Compound; Space group; System; Method; Result
LaPdGa₆; #123; -; r2SCAN meta-GGA; volume 19.0 Å³/atom
Sr4Sc7HfZr4AsS23; P1; -; r²SCAN+rVV10; volume 24.9 Å³/atom
CsOH·3H₂O; #14; neutral O-site vacancy, O-rich; r²SCAN+rVV10; defect formation energy 3.49 eV
LiMg₂AlS₄; #31; -; DD-r²SCANH; excess of the least direct gap over the band gap by DD-r2SCANH 0.00 eV